Calculated properties

PtCuAl(110) in F-43m, 10.2 Å thick layer by vdW-DF-cx -> work function 4.6 eV
Au6CuAl2(001) in Fmmm, 6.2 Å thick layer by r2SCAN -> work function 4.7 eV
WTi2VC4(11-20) in R3m, 4.5 Å thick layer by PBEsol -> work function 4.3 eV
Fr3As(0001) in P63/mmc, 17.0 Å thick layer by HSE06 (remark: doubtful) -> work function 1.8 eV
MgCoAs in Pnma, (010) surface, 3.9 Å film by LDA -> work function 4.1 eV
Mg2LaZn4(100) in I4/mmm, 10.4 Å thick layer by HSE06 -> work function 4.1 eV
SrPt2ZnGe, (100)-oriented film, around 9 Å in thickness, indices relative to the ordered structure's axes, outermost Pt exchanged for Pd by PBEsol -> work function 3.8 eV
MgYHgTl(110) in F-43m, 15.3 Å thick layer by PBEsol -> work function 3.9 eV